## baddeleyite (zirconium oxide), Co substitutional on Zr, charge -1, spin 2, about C1 symmetry, nucleus: Zr with 7 O at 2.05 to 2.29 Å, 3.82 Å from the atom with the most spin
HSE06 results
remark: hardly checked against measurements for such a metal; the isotropic part is numerically unsure by about 3 MHz; the isotropic part lacks core polarization
principal ⁹¹Zr hyperfine value (smallest in size): -4.58 MHz
principal ⁹¹Zr hyperfine value (middle in size): -4.64 MHz
principal ⁹¹Zr hyperfine value (largest in size): -6.74 MHz